DFT results

C2H16N4O18P2U2 in P-1 | r²SCAN+rVV10 | H–O nearest-neighbor distance: 0.97 Å | N–H nearest-neighbor distance: 1.02 Å | H–C nearest-neighbor distance: 1.09 Å | N–O nearest-neighbor distance: 1.21 Å | H–P nearest-neighbor distance: 1.40 Å | P–O nearest-neighbor distance: 1.53 Å
YScSe₃ in C2, monoclinic | r²SCAN+rVV10 | Sc–Se nearest-neighbor distance: 2.69 Å | Y–Se nearest-neighbor distance: 2.80 Å
RhCuZn₂ in Fm3̄m, cubic | r²SCAN | Cu–Zn nearest-neighbor distance: 2.56 Å | Rh–Zn nearest-neighbor distance: 2.56 Å
NaGe₃SbTe₅ in R3m, rhombohedral | r²SCAN+rVV10 | Ge–Te nearest-neighbor distance: 2.86 Å | Sb–Te nearest-neighbor distance: 3.05 Å | Na–Te nearest-neighbor distance: 3.17 Å
HfZrNiRh in F4̄3m, cubic | r²SCAN | Hf–Rh nearest-neighbor distance: 2.80 Å | Zr–Ni nearest-neighbor distance: 2.80 Å
SrZnIn in C2/m | r²SCAN | first-neighbor distance r(Zn–Zn): 2.74 Å | Zn–In nearest-neighbor distance: 2.81 Å | Sr–Zn nearest-neighbor distance: 3.30 Å
Tl₃AgMn₂Cl₉ in P3̄m1, trigonal | r²SCAN+U+rVV10 | Mn–Cl nearest-neighbor distance: 2.43 Å | Ag–Cl nearest-neighbor distance: 2.58 Å | Tl–Cl nearest-neighbor distance: 3.47 Å
Hf₄SnSb₇ in Pm, monoclinic | r²SCAN | Sn–Sb nearest-neighbor distance: 2.90 Å | Hf–Sb nearest-neighbor distance: 2.91 Å | Hf–Sn nearest-neighbor distance: 2.93 Å